First-principles data

When NiAlCr4Te8 [F-43m] is calculated with r2SCAN, the enthalpy of formation is -0.42 eV per atom. When trigonal Na2Li7Sb3 [P-3m1] is calculated with optB86b-vdW, the enthalpy of formation is -0.62 eV per atom. When triclinic Cd2FeRu(P2O7)2 [P-1] is calculated with r²SCAN+D4, the enthalpy of formation is -1.99 eV per atom. We ran r2SCAN on monoclinic Pd4AsS7 [P2_1] and found that its enthalpy of formation is -0.33 eV per atom. We ran r2SCAN on triclinic Ti(SO4)(OH)2 [P-1] and found that its enthalpy of formation is -1.84 eV per atom. When Cs2Ba4Ag2Au21 [C2/m] is calculated with r2SCAN, the enthalpy of formation is -0.41 eV per atom. When orthorhombic Co4GeB [Pnma] (non-spin-polarized) is calculated with r2SCAN, the enthalpy of formation is 0.10 eV per atom. When tetragonal LiZnGa3As4 [P-42m] is calculated with HSEsol, the enthalpy of formation is -0.45 eV per atom.